DFT results

| formula | symmetry | case | functional | near-Fermi-level density of states (DOS, window half-width ≈ 0.2 eV) [states/eV per atom] |
|---|---|---|---|---|
| AuBa2 | I4/mcm | (100) facet, 11.8 Å film | r2SCAN | 0.834 |
| Ga2In2La3 | C2/m | (001) facet, 7.8 Å film | HISS | 0.717 |
| Cu3Ag | P4/mmm | (110) facet, 9.5 Å film | HSE03 | 0.214 |
| InNb5 | P4/mmm | (110) facet, 4.8 Å film | HSE06 | 1.114 |
| Pt4Cu | I4/m | (110) surface, 12.9 Å film | LDA | 1.439 |
| Ti4NbGe3 | I4/mcm | (101) surface, 11.3 Å film | HISS | 0.459 |
| Pd6Ca2Si | R-3m | - | HISS | 0.211 |
| InPdCa4 | C2/c | (100) facet, 8.5 Å film | PBEsol | 0.747 |